First-principles data

DLPNO-CCSD(T)/CBS//B3LYP-D4 plus ωB97M-V/SMD solvation gives the aqueous reaction between the HF2⁻ anion and Ge(OH)3-H that breaks the Ge–H bond (plus 3 explicit H2O, etchant conc. 1 M, proceeding associatively) (remark: this method missed its lab check) a ΔG_RC relative to isolated reactants (T = 25 °C) of 14.5 kJ mol⁻¹, an activation free energy from the separated reactants to the first transition state (Ge–F bond formation) at 25 °C of 39.3 kJ mol⁻¹, a ΔG of the adduct intermediate with respect to the separate reactants at 25 °C of 39.8 kJ mol⁻¹, a ΔG‡ of TS2 (Ge–H scission with H transfer, 25 °C) measured from the separated reactants of 128.3 kJ mol⁻¹ and a relative Gibbs energy of the post-reaction complex (25 °C, separated reactants as zero) of -23.0 kJ mol⁻¹. r2SCAN-D4/SMD//B3LYP-D4 gives the aqueous cleavage of the Si-N bond of Si(OSiH3)2(OH)-NHSiH3 (a cluster model of silicon oxynitride) by HF with H3O⁺ (3 further explicit waters, etchant at 1 mol/L, its parts already together, associative path) (remark: this method missed its lab check) a ΔG_RC relative to isolated reactants (T = 25 °C) of 18.6 kJ mol⁻¹, a ΔG at 25 °C from the separated reactants to the first transition state (Si–F bond formation with hydrogen transfer) of 29.6 kJ mol⁻¹, a ΔG of the adduct intermediate with respect to the separate reactants at 25 °C of -10.9 kJ mol⁻¹, a Gibbs energy at 25 °C of the second transition state, where the silicon–nitrogen bond breaks, referenced to infinitely separated reactants of 5.7 kJ mol⁻¹ and a relative Gibbs energy of the post-reaction complex (25 °C, separated reactants as zero) of -52.7 kJ mol⁻¹. ωB97M-V/C-PCM//B3LYP-D4 predicts that the aqueous-phase peracetic acid oxidation of the Si-Ge bond in a Si(GeH3)3-GeH3 cluster representing SiGe (oxidation in a single elementary step, 1 molar etchant, 3 more waters included explicitly) (remark: this method missed its lab check) has a ΔG_RC relative to isolated reactants (T = 25 °C) of 40.8 kJ mol⁻¹, a Gibbs energy of the transition state relative to the separated reactants (Si-O forms, Ge-O forms, Si-Ge breaks, O-O breaks and H transfer, 25 °C) of 138.7 kJ/mol and a relative Gibbs energy of the post-reaction complex (25 °C, separated reactants as zero) of -363.8 kJ mol⁻¹. LC-ωPBE-D3(BJ)/SMD//B3LYP-D4 predicts that the oxidation of the Ge–Ge bond in the germanium cluster model GeH(GeH3)(OH)–GeH3 by peracetic acid in aqueous solution (1 M etchant, +3 explicit H2O, multi-step oxidation) (remark: this method missed its lab check) has a ΔG_RC relative to isolated reactants (T = 25 °C) of 10.5 kJ mol⁻¹, a free energy of TS1 with respect to the isolated reactants at 25 °C (Ge–O formation with 2 H transfers) of 77.1 kJ mol⁻¹, a ΔG for forming the first intermediate, an adduct, from the separate reactants at 25 °C of 77.1 kJ mol⁻¹, a Gibbs free energy of the second intermediate (adduct) relative to the separated reactants at 25 °C of 22.7 kJ mol⁻¹, a Gibbs energy of the third transition state relative to the separated reactants (Ge-O forms, Ge-Ge breaks and O-O breaks, 25 °C) of 131.4 kJ/mol and a relative Gibbs energy of the post-reaction complex (25 °C, separated reactants as zero) of -359.9 kJ mol⁻¹. ωB97M-V/SMD//B3LYP-D4 predicts that the GeH2(GeH3)-GeH3/H2O etch reaction (germanium cluster model, Ge-Ge bond breaking, HF-assisted, aqueous) (direct reaction in 1 M etchant without forming an adduct, 3 extra explicit solvent waters) (remark: this method missed its lab check) has a ΔG_RC relative to isolated reactants (T = 25 °C) of 27.2 kJ mol⁻¹, a Gibbs energy of the transition state relative to the separated reactants (Ge-O forms, Ge-Ge breaks and H transfer, 25 °C) of 164.9 kJ/mol and a relative Gibbs energy of the post-reaction complex (25 °C, separated reactants as zero) of 39.7 kJ mol⁻¹. PBE0-D3(BJ)/SMD//B3LYP-D4 gives aqueous-phase Si–Br bond breaking by F⁻ attack on a SiH(SiH3)2–Br cluster representing silicon after halogen etching (plus 3 explicit H2O, etchant conc. 1 M, proceeding associatively) (remark: this method missed its lab check) a ΔG_RC relative to isolated reactants (T = 25 °C) of 37.0 kJ mol⁻¹, a ΔG of the adduct intermediate with respect to the separate reactants at 25 °C of -32.6 kJ mol⁻¹ and a relative Gibbs energy of the post-reaction complex (25 °C, separated reactants as zero) of -40.8 kJ mol⁻¹. r2SCAN-D4/SMD//B3LYP-D4 predicts that the GeH2(GeH3)-GeH3 + HO2⁻ reaction (aqueous Ge-Ge oxidation, cluster model of Ge) (oxidation in a single elementary step, 1 molar etchant, 3 more waters included explicitly) (remark: this method missed its lab check) has a ΔG_RC relative to isolated reactants (T = 25 °C) of 18.6 kJ mol⁻¹, a Gibbs energy of the transition state relative to the separated reactants (2 Ge-O bonds form, Ge-Ge breaks, O-O breaks and H transfer, 25 °C) of 80.2 kJ/mol and a relative Gibbs energy of the post-reaction complex (25 °C, separated reactants as zero) of -318.4 kJ mol⁻¹. ωB97M-V/SMD//B3LYP-D4 gives the Si–N bond-breaking reaction between H2PO4⁻ and a cluster mimicking silicon nitride (Si(OH)3-NHSiH3) under aqueous conditions (plus 3 explicit H2O, etchant conc. 1 M, proceeding associatively) (remark: this method missed its lab check) a ΔG_RC relative to isolated reactants (T = 25 °C) of 4.7 kJ mol⁻¹, a ΔG at 25 °C from the separated reactants to the first transition state (Si–O bond formation with hydrogen transfer) of 60.9 kJ mol⁻¹, a ΔG of the adduct intermediate with respect to the separate reactants at 25 °C of 0.0 kJ mol⁻¹, a Gibbs energy at 25 °C of the second transition state, where the silicon–nitrogen bond breaks, referenced to infinitely separated reactants of 4.2 kJ mol⁻¹ and a relative Gibbs energy of the post-reaction complex (25 °C, separated reactants as zero) of -26.5 kJ mol⁻¹. ωB97M-V/C-PCM//B3LYP-D4 gives the aqueous cleavage of the Si-O bond of Si(CH2Cl)(OH)2-OSiH3 (a cluster model of a low-k film or a silane's monolayer) by HF2⁻ (plus 3 explicit H2O, etchant conc. 1 M, proceeding associatively) (remark: this method missed its lab check) a ΔG_RC relative to isolated reactants (T = 25 °C) of 9.5 kJ mol⁻¹, a ΔG at 25 °C from the separated reactants to the first transition state (Si–F bond formation with hydrogen transfer) of 54.0 kJ mol⁻¹, a ΔG of the adduct intermediate with respect to the separate reactants at 25 °C of 34.3 kJ mol⁻¹, a free energy of the second transition state (Si–O bond breaking and hydrogen transfer) with respect to the isolated reactants at 25 °C of 53.0 kJ mol⁻¹ and a relative Gibbs energy of the post-reaction complex (25 °C, separated reactants as zero) of 17.7 kJ mol⁻¹. r2SCAN-D4/SMD//B3LYP-D4 predicts that the aqueous cleavage of the Si-O bond of Si(OH)3-OSi(OH)3 (a cluster model of SiO2) by water (3 further explicit waters, in pure water, associative path) (remark: this method missed its lab check) has a ΔG_RC relative to isolated reactants (T = 25 °C) of -9.2 kJ mol⁻¹, a ΔG of the adduct intermediate with respect to the separate reactants at 25 °C of 66.1 kJ mol⁻¹ and a relative Gibbs energy of the post-reaction complex (25 °C, separated reactants as zero) of 7.4 kJ mol⁻¹. r2SCAN-D4/SMD//B3LYP-D4 gives the aqueous cleavage of the Al-N bond of [Al(OH)3-NH2]⁻ (a cluster model of AlN in an alkali) by HF2⁻ (3 further explicit waters, etchant at 1 mol/L, a path on which the metal first binds the new group) (remark: this method missed its lab check; continuum solvation is poor at so high a charge; includes the metal's uptake of water; the metal may hold too few waters) a ΔG_RC relative to isolated reactants (T = 25 °C) of -47.7 kJ mol⁻¹, an activation free energy from the separated reactants to the first transition state (Al–F bond formation) at 25 °C of -34.2 kJ mol⁻¹, a ΔG(separated reactants → intermediate) at 25 °C, with the bond still intact and a new ligand other than water on the metal of -84.1 kJ mol⁻¹, a Gibbs energy at 25 °C of the second transition state, where the aluminum–nitrogen bond breaks, referenced to infinitely separated reactants of -70.8 kJ mol⁻¹ and a relative Gibbs energy of the post-reaction complex (25 °C, separated reactants as zero) of -85.7 kJ mol⁻¹. DLPNO-CCSD(T)/CBS//B3LYP-D4 plus ωB97M-V/SMD solvation predicts that aqueous Ge-Si scission with HF2⁻ as the etching species (GeH3-SiH3 cluster for SiGe) (direct reaction in 1 M etchant without forming an adduct, 3 extra explicit solvent waters) (remark: this method missed its lab check) has a ΔG_RC relative to isolated reactants (T = 25 °C) of 29.2 kJ mol⁻¹, a transition-state free energy relative to infinitely separated reactants at 25 °C (Ge–F bond forms as Ge–Si bond breaks, with H transfer) of 175.9 kJ mol⁻¹ and a relative Gibbs energy of the post-reaction complex (25 °C, separated reactants as zero) of 27.0 kJ mol⁻¹. ωB97M-V/SMD//B3LYP-D4 gives the aqueous cleavage of the Si-Si bond of Si(AsH2)(SiH3)(OH)-SiH3 (a cluster model of silicon with arsenic) by F⁻ (3 further explicit waters, etchant at 1 mol/L, associative path) (remark: this method missed its lab check) a ΔG_RC relative to isolated reactants (T = 25 °C) of 22.8 kJ mol⁻¹, an activation free energy from the separated reactants to the first transition state (Si–F bond formation) at 25 °C of 38.9 kJ mol⁻¹, a ΔG of the adduct intermediate with respect to the separate reactants at 25 °C of 27.0 kJ mol⁻¹, a free energy of the second transition state (Si–Si bond breaking with hydrogen transfer) with respect to the isolated reactants at 25 °C of 66.5 kJ mol⁻¹ and a relative Gibbs energy of the post-reaction complex (25 °C, separated reactants as zero) of -61.3 kJ mol⁻¹. r2SCAN-D4/SMD//B3LYP-D4 predicts that the aqueous cleavage of the Si-O bond of Si(OH)3-OAl(OH)3⁻ (a cluster model of a silicate of Al) by water (helped by H3PO4) (plus 3 explicit H2O, etchant conc. 1 M, proceeding associatively) (remark: this method missed its lab check; includes the metal's uptake of water; the metal may hold too few waters; forms with a further bridge, which can be much lower, were left out) has a ΔG_RC relative to isolated reactants (T = 25 °C) of -18.6 kJ mol⁻¹, an activation free energy from the separated reactants to the first transition state (Si–O bond formation) at 25 °C of 60.2 kJ mol⁻¹, a ΔG for forming the first intermediate, an adduct, from the separate reactants at 25 °C of 44.0 kJ mol⁻¹, a Gibbs free energy of the second intermediate (adduct) relative to the separated reactants at 25 °C of 35.7 kJ mol⁻¹, a relative Gibbs energy of TS3 (Si-O scission, 25 °C, separated reactants = 0) of 42.7 kJ mol⁻¹ and a relative Gibbs energy of the post-reaction complex (25 °C, separated reactants as zero) of -12.0 kJ mol⁻¹. r2SCAN-D4/SMD//B3LYP-D4 predicts that the aqueous cleavage of the Si-O bond of SiF2-O in the ring SiF2O(SiH2O)2 (a cluster model of strained SiO2) by HF2⁻ (3 further explicit waters, etchant at 1 mol/L, associative path) (remark: this method missed its lab check) has a ΔG_RC relative to isolated reactants (T = 25 °C) of 15.6 kJ mol⁻¹, an activation free energy from the separated reactants to the first transition state (Si–F bond formation) at 25 °C of 16.9 kJ mol⁻¹, a ΔG for forming the first intermediate, an adduct, from the separate reactants at 25 °C of 2.0 kJ mol⁻¹, a G_rel of the second TS (H transfer and Si–O bond formation, 25 °C, zero at the isolated reactants) of 12.6 kJ mol⁻¹, a Gibbs free energy of the second intermediate (adduct) relative to the separated reactants at 25 °C of -5.3 kJ mol⁻¹ and a G(TS3, 2 H transfers) − ΣG(isolated reactants) at 25 °C of 0.4 kJ mol⁻¹. DLPNO-CCSD(T)/CBS//B3LYP-D4 plus ωB97M-V/SMD solvation gives H3O⁺-promoted hydrolysis of the Si–F bond of Si(OH)3-F in aqueous acid (plus 3 explicit H2O, etchant conc. 1 M, proceeding associatively) (remark: this method missed its lab check; probably too high, as the hydronium must stay beside the bond) a ΔG_RC relative to isolated reactants (T = 25 °C) of 31.7 kJ mol⁻¹, an activation free energy from the separated reactants to the first transition state (Si–O bond formation) at 25 °C of 67.2 kJ mol⁻¹, a ΔG of the adduct intermediate with respect to the separate reactants at 25 °C of 66.3 kJ mol⁻¹, a Gibbs free energy of TS2 (Si–F bond cleavage with 2 H transfers) relative to the separated reactants at 25 °C of 109.3 kJ mol⁻¹ and a relative Gibbs energy of the post-reaction complex (25 °C, separated reactants as zero) of 69.6 kJ mol⁻¹. LC-ωPBE-D3(BJ)/SMD//B3LYP-D4 gives Si–C bond cleavage in the SiC or SiCO cluster model SiF3-CH(SiH3)2 by F⁻ in aqueous solution (plus 3 explicit H2O, etchant conc. 1 M, proceeding associatively) (remark: this method missed its lab check) a ΔG_RC relative to isolated reactants (T = 25 °C) of 36.5 kJ mol⁻¹, a Gibbs energy of the first transition state relative to the separated reactants (Si-F forms and Si-O forms, 25 °C) of 86.0 kJ/mol, a ΔG of the adduct intermediate with respect to the separate reactants at 25 °C of 9.1 kJ mol⁻¹, a ΔG(isolated reactants → transition state 2) for Si–C cleavage accompanied by H transfer at 25 °C of 111.7 kJ mol⁻¹ and a relative Gibbs energy of the post-reaction complex (25 °C, separated reactants as zero) of -86.4 kJ mol⁻¹. DLPNO-CCSD(T)/CBS//B3LYP-D4 plus ωB97M-V/SMD solvation gives the aqueous cleavage of the Ge-Si bond of GeH(OH)2-SiH3 (a cluster model of SiGe) by HF (3 further explicit waters, etchant at 1 mol/L, associative path) (remark: this method missed its lab check) a ΔG_RC relative to isolated reactants (T = 25 °C) of 19.3 kJ mol⁻¹, a ΔG for forming the first intermediate, an adduct, from the separate reactants at 25 °C of 75.0 kJ mol⁻¹, a Gibbs energy at 25 °C of the second transition state, where the germanium–silicon bond breaks, referenced to infinitely separated reactants of 173.2 kJ mol⁻¹, a ΔG(IM2) relative to isolated reactants (bond cleaved, new group on central atom, T = 25 °C) of 163.9 kJ mol⁻¹ and a relative Gibbs energy of the post-reaction complex (25 °C, separated reactants as zero) of -12.8 kJ mol⁻¹. LC-ωPBE-D3(BJ)/SMD//B3LYP-D4 predicts that the rupture of the Si–N linkage of Si(NHSiH3)3-NH2, a molecular model of silicon nitride, by F⁻ together with NH4⁺ in aqueous medium (associative mechanism, 3 additional explicit waters, preformed etchant complex at 1 mol/L) (remark: this method missed its lab check) has a ΔG_RC relative to isolated reactants (T = 25 °C) of 30.6 kJ mol⁻¹, an activation free energy from the separated reactants to the first transition state (Si–F bond formation) at 25 °C of 48.1 kJ mol⁻¹, a ΔG of the adduct intermediate with respect to the separate reactants at 25 °C of -6.1 kJ mol⁻¹, a Gibbs energy at 25 °C of the second transition state, where the silicon–nitrogen bond breaks, referenced to infinitely separated reactants of 18.5 kJ mol⁻¹ and a relative Gibbs energy of the post-reaction complex (25 °C, separated reactants as zero) of -13.1 kJ mol⁻¹. ωB97M-V/SMD//B3LYP-D4 predicts that Sn–N bond breaking by HF2⁻(aq) in the Sn(OH)3-NHSn(OH)3 cluster model of an oxidized Sn nitride surface (explicit solvation by 3 further H2O, 1 mol dm⁻³ etchant, mechanism in which the metal first coordinates the new ligand) (remark: this method missed its lab check; includes the metal's uptake of water; the metal may hold too few waters; forms with a further bridge, which can be much lower, were left out) has a ΔG_RC relative to isolated reactants (T = 25 °C) of -102.2 kJ mol⁻¹, a ΔG at 25 °C from the separated reactants to the first transition state (Sn–F bond formation with hydrogen transfer) of -91.8 kJ mol⁻¹, a ΔG of the first intermediate (bond unbroken, new non-aqua ligand on the metal) vs. separated reactants at 25 °C of -132.3 kJ mol⁻¹, a G_rel of the second TS (H transfer and Sn–F bond formation, 25 °C, zero at the isolated reactants) of -75.1 kJ mol⁻¹, a Gibbs free energy of the second intermediate (bond intact, new non-water ligand on the metal) relative to the separated reactants at 25 °C of -133.7 kJ mol⁻¹ and a relative Gibbs energy of TS3 (Sn-N scission, 25 °C, separated reactants = 0) of -80.1 kJ mol⁻¹. DLPNO-CCSD(T)/CBS//B3LYP-D4 plus ωB97M-V/SMD solvation predicts that the Si-O hydrolysis step in acidic wet etching of SiO2 (modeled by the Si(OH)3-OSi(OH)3 cluster) with aqueous H3O⁺ (plus 3 explicit H2O, etchant conc. 1 M, proceeding associatively) (remark: this method missed its lab check; probably too high, as the hydronium must stay beside the bond) has a ΔG_RC relative to isolated reactants (T = 25 °C) of 27.1 kJ mol⁻¹, a ΔG at 25 °C from the separated reactants to the first transition state (Si–O bond formation with hydrogen transfer) of 93.8 kJ mol⁻¹, a ΔG of the adduct intermediate with respect to the separate reactants at 25 °C of 86.6 kJ mol⁻¹, a free energy of the second transition state (Si–O bond breaking and hydrogen transfer) with respect to the isolated reactants at 25 °C of 94.7 kJ mol⁻¹ and a relative Gibbs energy of the post-reaction complex (25 °C, separated reactants as zero) of 52.7 kJ mol⁻¹. ωB97M-V/SMD//B3LYP-D4 gives aqueous Si-O scission with OH⁻ as the etching species (Si(OH)2F-OSiH3 cluster for SiO2) (plus 2 explicit H2O, etchant conc. 1 M, proceeding associatively) (remark: this method missed its lab check) a ΔG_RC relative to isolated reactants (T = 25 °C) of -36.0 kJ mol⁻¹, an activation free energy from the separated reactants to the first transition state (Si–O bond formation) at 25 °C of 19.8 kJ mol⁻¹, a ΔG of the adduct intermediate with respect to the separate reactants at 25 °C of -40.8 kJ mol⁻¹, a Gibbs energy at 25 °C of the second transition state, where the silicon–oxygen bond breaks, referenced to infinitely separated reactants of -8.6 kJ mol⁻¹ and a relative Gibbs energy of the post-reaction complex (25 °C, separated reactants as zero) of -30.5 kJ mol⁻¹. ωB97M-V/C-PCM//B3LYP-D4 predicts that the rupture of the Si–N linkage of Si(OH)3–NH2 (a molecular model of silicon nitride) on reaction with the F⁻ ion in water (plus 4 explicit H2O, etchant conc. 1 M, proceeding associatively) (remark: this method missed its lab check) has a ΔG_RC relative to isolated reactants (T = 25 °C) of 6.0 kJ mol⁻¹, an activation free energy from the separated reactants to the first transition state (Si–F bond formation) at 25 °C of 40.9 kJ mol⁻¹, a ΔG for forming the first intermediate, an adduct, from the separate reactants at 25 °C of 24.7 kJ mol⁻¹, a Gibbs free energy of the second transition state (H transfer) relative to the separated reactants at 25 °C of 34.9 kJ mol⁻¹, a Gibbs free energy of the second intermediate (adduct) relative to the separated reactants at 25 °C of 16.6 kJ mol⁻¹ and a Gibbs energy ΔG of transition state 3 (hydrogen transfer step) with respect to infinitely separated reactants at 25 °C of 19.3 kJ mol⁻¹. ωB97M-V/SMD//B3LYP-D4 gives the aqueous cleavage of the Si-O bond of SiH2(OH)-OSiH3 (a cluster model of hydrogen silsesquioxane) by HF with H3O⁺ (3 further explicit waters, etchant at 1 mol/L, its parts already together, associative path) (remark: this method missed its lab check) a ΔG_RC relative to isolated reactants (T = 25 °C) of 32.5 kJ mol⁻¹, a free energy of TS1 with respect to the isolated reactants at 25 °C (Si–F formation with 3 H transfers) of 58.4 kJ mol⁻¹, a ΔG for forming the first intermediate, an adduct, from the separate reactants at 25 °C of 16.9 kJ mol⁻¹, a Gibbs free energy of the second intermediate (adduct) relative to the separated reactants at 25 °C of 46.8 kJ mol⁻¹, a ΔG(separated reactants → adduct IM3) at 25 °C of 25.6 kJ mol⁻¹ and a relative Gibbs energy of the post-reaction complex (25 °C, separated reactants as zero) of 15.2 kJ mol⁻¹.